Computed values

## [CuCl]3 + B₂H₆ thermal ALD of Cu on an Cu(111) substrate, doses: 10 Pa for 2 s then 100 Pa for 10 s, with 5 s purges
a mean-field microkinetic model on rev-vdW-DF2 (worse than guessing on published processes) results
remark: this model missed its lab check; growth may be false or begin too cold, as the functionals may put it too far downhill; self-limited growth, with solid B favoured; the cycles swing, perhaps falsely, and their mean is taken
net number of Cu atoms deposited per unit area per cycle at 300 °C: 5.3 atoms/nm²

## surface step MoF₆* + SiCl₃* → MoF₅* + SiCl₃F* on the silicon-terminated (110) face of Mo₅Si₃
harmonic transition-state theory on RPBE//rev-vdW-DF2 results
remark: further bonds break past the saddle
log10 of the forward rate constant in s⁻¹ at 200 °C, per site at unit coverages: -0.6
log10 of the forward rate constant in s⁻¹ at 300 °C, per site at unit coverages: 1.8
log10 of the forward rate constant in s⁻¹ at 400 °C, per site at unit coverages: 3.5
log10 of the reverse rate constant in s⁻¹ at 300 °C, per site at unit coverages: -3.0

## Mn monomer on monolayer WS₂
r2SCAN+rVV10 results
remark: this method missed its lab check on metal adatoms; functionals disagree on its spin
ΔE_ads from the free atom (negative = exothermic): -0.649 eV

## bare α-quartz SiO2(0001), closed by siloxane bridges, band of the N-C stretch of CH3 bonded to N (mixed with the C-C stretch of CH3 bonded to C; N-C stretch of CH2 bonded to C and N; 5 modes per cell) at the reacting site after the step Hf(NEtMe)4 → Hf(NEtMe)3* + NEtMe*, 1.4 nm² cell
r2SCAN+rVV10 results
remark: not checked against measurements; the product may have lower forms
I_IR per cell (E ⊥ surface): 38 km/mol

## TaF4 adsorbed on Al-terminated Al3Ta(110) precovered with 2.9 I per nm², 1.4 nm² cell
r2SCAN+rVV10//rev-vdW-DF2 results
remark: the same calculation in rev-vdW-DF2 missed its lab check on clean surfaces
adsorption energy E_ads (negative = bound): -3.38 eV
ΔE_ads relative to the clean surface (positive = weaker adsorption): -0.07 eV

## substitutional Ru on one Al site 2.9 Å below the Al-terminated NiAl(100) surface
r2SCAN+rVV10 on rescaled rev-vdW-DF2 geometries results
remark: the same calculation in rev-vdW-DF2 missed its lab check on pure metals; the clean slab may be magnetic
reaction energy ΔE for host + Ru(s) → Ru-substituted host + Al(s): 1.61 eV

## clean RuO₂(110) surface, ordered monolayer of the amine C4H11N (R-NH2 → RNH2*, R = butyl)
rev-vdW-DF2 results
remark: this kind of calculation missed its lab check; r2SCAN+rVV10's magnetism here may be an artefact; at one density or more, without spin, though the layer may be magnetic
coverage Γ of lowest E per molecule (tested at 2.55, 3.4 and 5.1): 2.55 molecules/nm²

## Ti at the Rh(111)/N-terminated wurtzite AlN(000-1) coincidence interface, areal solute density 1/0.75 nm⁻², commensurate 4:3 surface cells, θ = 30°, ε(AlN) = -0.1%, -0.1%
RPBE results
remark: not checked against measurements; an idealized interface, with no sites tried inside the AlN
min E_seg vs. substitutional solute in bulk Rh (E_seg < 0: segregation favored): -0.88 eV